{"formula": "MgHfPt2Sb2", "sg": "I-42d, tetragonal", "case": "(1 1 0) facet, thickness t = 11.1 Å", "xc": "r2SCAN", "E_surf [J m⁻²]": 1.34}
{"formula": "B19 MoRh", "case": "(0 0 1) facet, thickness t = 14.3 Å", "xc": "optB88-vdW", "remark": "doubtful: it includes the strain energy of another functional's geometry", "E_surf [J m⁻²]": 2.38}
{"formula": "MgYHgTl", "sg": "F-43m", "case": "(110) surface, 15.3 Å film", "xc": "vdW-DF3-opt1", "remark": "doubtful: it includes the strain energy of another functional's geometry", "E_surf [J m⁻²]": 0.83}
{"formula": "Ti2Pd2In", "sg": "P4/mbm, tetragonal", "case": "(1 0 0) facet, thickness t = 3.7 Å", "xc": "r2SCAN+SOC", "E_surf [J m⁻²]": 1.66}
{"formula": "Ir2Zn2B", "sg": "P4/mbm, tetragonal", "case": "(1 0 0) facet, thickness t = 5.7 Å", "xc": "r2SCAN", "E_surf [J m⁻²]": 2.33}
{"formula": "Ba3CaMg", "sg": "Cmcm, orthorhombic", "case": "(0 0 1) facet, thickness t = 12.5 Å", "xc": "r2SCAN", "E_surf [J m⁻²]": 0.35}
{"formula": "AlBN2", "sg": "R3m", "case": "(11-20) surface, 5.7 Å film", "xc": "HSE06", "E_surf [J m⁻²]": 0.80}
{"formula": "L12 CoPt3", "case": "(1 1 1) facet, thickness t = 11.1 Å", "xc": "HSE06", "remark": "doubtful: it includes the strain energy of another functional's geometry", "E_surf [J m⁻²]": 1.69}